DFT results

| crystal | space group | theory | average deinsertion voltage V$_{av}$ (100% of Li removed) [V] |
|---|---|---|---|
| LiCo(SO4)F | P-1 | r²SCAN+U | 4.84 |